crystal & symmetry & system & method & remark & result \\
\hline
ZnCuO₂ & P4/mmm, tetragonal & - & PBEsol & - & incompressibility 196 GPa \\
Ge₂Bi₂S₅ & P-3m1, trigonal & 2D sheet, 1-layer & HSE06 & - & calculated smallest valence-to-conduction band gap at the same k-point 1.183 eV \\
ordered Sn₀.₅Ge₀.₂₅Si₀.₂₅ & P2₁/m, monoclinic & (010) facet, 8.6 Å film with H-terminated surfaces & WC & - & electron affinity 3.42 eV \\
FrHO & Cmc2₁, orthorhombic & Oᵢ⁰, 36-atom simulation cell & r²SCAN & - & M_tot per cell 2 μ_B; largest single-site spin moment (m_max) 1.055 μ_B \\
MnFeCoNi & I-4m2 & (100) surface, 6.9 Å film & TASK & - & calculated E_gap 0.00 eV \\
Ti₄AlC₂S & P-6m2, hexagonal & v_Al⁰, 32-atom simulation cell, with respect to the elemental phases & r²SCAN & - & formation enthalpy 2.96 eV \\
Li₂YLuS₄ & I-4m2, tetragonal & - & HSE06 & - & conduction-band effective mass 0.36 m_e \\
CsCuSe & Cmcm, orthorhombic & v_Se⁰, 36-atom simulation cell, with respect to the elemental phases & LDA & doubtful: it includes the strain energy of another functional's geometry & formation enthalpy 3.40 eV \\
TiV₂Ru & F-43m, cubic & (110) facet, thickness t = 6.4 Å & HSE06 & doubtful: it includes the strain energy of another functional's geometry & surface energy 2.71 J/m² \\
Ca₂CdAsBi & Cmc2₁, orthorhombic & - & HSE06 & - & volume per atom 28.9 Å³ per atom \\
ZrPdIn₂ & Cmcm, orthorhombic & (110) facet, thickness t = 8.1 Å & WC & doubtful: it includes the strain energy of another functional's geometry & surface energy 1.55 J/m² \\
Ba2NiPtGe6 & Amm2 & - & r²SCAN & - & electronic DOS in a window of about ±0.4 eV centered on the Fermi energy 0.347 states/eV per atom; mixing enthalpy with respect to I4mm BaNiGe₃ and I4mm BaPtGe₃ -0.764 meV/atom \\
TiSnS3Se & Imm2 & (110) surface, 5.0 Å film & optB88-vdW & - & workfunction 5.31 eV \\
ZrMoO₅ & C2/c, monoclinic & - & PBEsol & - & Voigt–Reuss–Hill shear modulus 21.02 GPa; E_VRH 52.76 GPa; ν (Hill average) 0.255; polycrystalline longitudinal sound velocity 4.171 km s⁻¹; polycrystalline transverse sound velocity 2.392 km s⁻¹; elastic Debye temperature θD 306.2 K \\
TiVCoAl & F-43m, cubic & (110) facet, thickness t = 8.4 Å & LDA & - & largest single-site spin moment (m_max) 2.538 μ_B \\
WRh₃ & P6₃/mmc, hexagonal & As_Rh, 1 out of 18 & r²SCAN & - & lattice constant a 5.476 Å; c 4.376 Å; doped-site bond distance d_avg, averaged over the 12 nearest neighbours 2.737 Å; per-atom volume change ΔV/V0 0.632 % \\